At the rev-vdW-DF2 level, *CH₃CH₂OH → *CH₂CH₂OH + *H on PF₃*-precovered Mo(110), 3.6 PF₃* nm⁻² (supercell area of 1.12 nm²) (remark: this method missed its lab check on clean surfaces' barriers) shows a barrier height from the adsorbed reactant to the transition state of 0.64 eV, a reverse activation barrier from the separately adsorbed products of 1.21 eV and a coverage-induced shift of the transition-state energy from its clean-surface value, both relative to the gas phase of -0.34 eV.